First-principles data

Experimentally, AlN (F-43m) has a band gap of 5.34 eV (zinc blende, indirect). HSE06@PBE predicts that cubic aluminum nitride (space group F-43m) has a calculated max. energy gap near E_F of 4.621 eV and a calculated energy gap between occupied and unoccupied states of 4.621 eV.